According to HSE, potassium neptunium telluride (KNp2Te6) [Immm, #71] has a computed energy band gap of 0.00 eV.
At the MACE-MPA-0 (machine-learned potential) level, LiTaS3 [R3c] shows a ΔHf of -0.93 eV/atom.